First-principles data

crystal  space group  system  method  remark  result
NiPt3Si4 (010) surface  No. 11  5.3-Å-thick slab  r²SCAN  -  average DOS within approximately ±0.2 eV of the Fermi level 0.422 states/eV per atom
CoFeTe2  No. 115  nanosheet, layer number N = 1  LDA  doubtful  average DOS within approximately ±0.2 eV of the Fermi level 0.668 states/eV per atom
1T-PtSe2  P-3m1  sheet, 5 layers  optB88-vdW  doubtful  average DOS within approximately ±0.2 eV of the Fermi level 0.204 states/eV per atom
Cu3Au-type PtCu3 (111) surface  -  4.2-Å-thick slab  WC  doubtful  average DOS within approximately ±0.2 eV of the Fermi level 0.474 states/eV per atom
Al2AgNi (11-20) surface  No. 160  8.6-Å-thick slab  GGA-PBE  doubtful  average DOS within approximately ±0.2 eV of the Fermi level 0.596 states/eV per atom
AlNi  -  (110) slab, approximately 14 Å thick, with Ge on the outermost Al sites  LDA  -  average DOS within approximately ±0.2 eV of the Fermi level 0.432 states/eV per atom
V2CaAs2 (11-20) surface  No. 164  5.9-Å-thick slab  GGA-PBEsol  -  average DOS within approximately ±0.2 eV of the Fermi level 0.692 states/eV per atom
Ta3ZrC4 (010) surface  No. 11  6.4-Å-thick slab  GGA-PBE  -  average DOS within approximately ±0.2 eV of the Fermi level 0.456 states/eV per atom
Cd3Th (0001) surface  No. 194  9.8-Å-thick slab  GGA-PBEsol  doubtful  average DOS within approximately ±0.2 eV of the Fermi level 0.691 states/eV per atom
TaMo2SbN2  P4mm  -  GGA-PBE  -  average DOS within approximately ±0.2 eV of the Fermi level 0.439 states/eV per atom
Sn2AuPt  No. 164  -  GGA-PBEsol  -  average DOS within approximately ±0.2 eV of the Fermi level 0.469 states/eV per atom; average band velocity magnitude at EF 7.269 10⁵ m/s
Pd2LaSb2 (100) surface  No. 129  9.3-Å-thick slab  rev-vdW-DF2  -  average DOS within approximately ±0.2 eV of the Fermi level 0.551 states/eV per atom
HfMoSi  Pnma  (100) surface, 3.5 Å film  GGA-PBEsol  -  average DOS within approximately ±0.2 eV of the Fermi level 0.899 states/eV per atom
moncheite (PtTe2)  -  -  AM05  -  average DOS within approximately ±0.2 eV of the Fermi level 0.435 states/eV per atom
Ti2ZrHf2N5 (110) surface  No. 139  8.8-Å-thick slab  GGA-PBEsol  -  average DOS within approximately ±0.2 eV of the Fermi level 0.454 states/eV per atom
PbAgY (10-10) surface  No. 189  6.5-Å-thick slab  GGA-PBE  doubtful  average DOS within approximately ±0.2 eV of the Fermi level 0.379 states/eV per atom